Simulation summary

Task: estimate the r²SCAN result for tetragonal Cr5Ir (space group P4/mmm) (+3% biaxial strain parallel to (001)) (remark: doubtful).
Answer: net magnetization 0.5 μB/atom

Q: What does revTPSS give for orthorhombic MoCuO4 (space group Cmmm) (remark: doubtful: it includes the strain energy of another functional's geometry)?
A: The ΔHf is -1.3 eV atom⁻¹.
In experiments on MoCuO4 (P-1), the formation enthalpy is -226.6 kcal/mol, or -1.638 eV/atom.

Q: What does PET-OMAD-S (machine-learned potential) give for hexagonal Ru3GaGe2 (space group P6/mmm) (P6/mmm site ordering, fraction of unlike pairs = 60%)?
A: The atomic volume is 16 A^3/atom.

Q: What does PBEsol+U give for trigonal Sr2NiF6 (space group P-3m1)?
A: The atomic volume is 12 A^3/atom.

Task: estimate the GGA-PBEsol result for tetragonal WFe3Ni4 (space group I4/mmm).
Answer: theoretical band gap 0.0 eV

Q: What does SevenNet-0 (machine-learned potential) give for rhombohedral Y8Se3 (space group R-3m)?
A: The ΔHf is -0.9 eV atom⁻¹.

Q: What does PET-MAD-S 1.6 (machine-learned potential) give for orthorhombic VWB4 (space group Pmmm)?
A: The lowest Γ-point phonon frequency excluding acoustic modes (imaginary reported as negative) is 149.0 1/cm.

Task: estimate the GGA-PBEsol result for orthorhombic MgTa2O6 (space group Cmmm).
Answer: electron band mass 0.91 m_e

Q: What does rSCAN give for Cs3TaSe4 (space group I-42m)?
A: The atomic volume is 52 A^3/atom.

Q: What does HSE06 give for Bi3AsS3 (space group P21/m)?
A: The atomic volume is 28 A^3/atom.

Task: estimate the OFR2 result for cubic Pb3MgO (space group Pm-3m) (remark: doubtful).
Answer: density of states within about 0.2 eV of the Fermi energy 0.396 states/eV per atom

Task: estimate the mBJ result for Na2AgTl3S6 (space group C2/m) (+1.5% biaxial strain in the (001) plane).
Answer: theoretical band gap 1.0 eV